hexagonal MoPI (space group P$\bar{6}$m2, #187), 1.5 GPa by PBE → density of states within about 0.2 eV of the Fermi level 0.717 states/eV per atom
orthorhombic Nb$_2$SrLiO$_6$ (space group Cmmm, #65) by r2SCAN → density of states within about 0.2 eV of the Fermi level 0.183 states/eV per atom
face-centered cubic gold by LDA → density of states within about 0.2 eV of the Fermi level 0.282 states/eV per atom, mean Fermi velocity 13.43 10⁵ m/s, shear modulus (Hill average) 26.45 GPa, Young's modulus (Hill average) 75.87 GPa, elastic constant C11 211.7 GPa, elastic constant C12 182.5 GPa [measured: shear modulus 27.5 GPa, Young's modulus 78 GPa (293 K), C11 186 GPa (fcc), C12 157 GPa (fcc, single crystal, 298 K)]
fluorite-type cobalt disilicide (space group Fm$\bar{3}$m, #225), 15 GPa by LAK → density of states within about 0.2 eV of the Fermi level 0.303 states/eV per atom, mean Fermi velocity 8.106 10⁵ m/s
cubic InPt$_4$La (space group F$\bar{4}$3m, #216), (001) biaxial strain, ε = +0.5% by PW91 → density of states within about 0.2 eV of the Fermi level 0.457 states/eV per atom
orthorhombic MoNb (space group Imma, #74) by PBEsol → density of states within about 0.2 eV of the Fermi level 0.616 states/eV per atom, mean Fermi velocity 6.683 10⁵ m/s
orthorhombic NbVO$_4$ (space group Cmmm, #65) by PBEsol → density of states within about 0.2 eV of the Fermi level 0.553 states/eV per atom, spin polarisation near the Fermi level 82.95 %, largest spin moment on one atom 1.486 μB, energy relative to the Cm structure -4.27 meV/atom
hexagonal zinc germanium nitride (space group P$\bar{6}$m2, #187) by LDA (remark: doubtful) → density of states within about 0.2 eV of the Fermi level 0.339 states/eV per atom